Task: estimate the r²SCAN result for orthorhombic CFTS [#42].
Answer: largest spin moment on one atom 3.104 μB

Q: What does DFT-LDA give for neutral V_Mo (site 1 of 2) in orthorhombic Mo2NbS8W [#25] (24 atoms per supercell) (remark: doubtful: the cell, or its vacuum, may be too small for this result)?
A: The density of states within about 0.4 eV of the Fermi level is 0.185 states/eV per atom.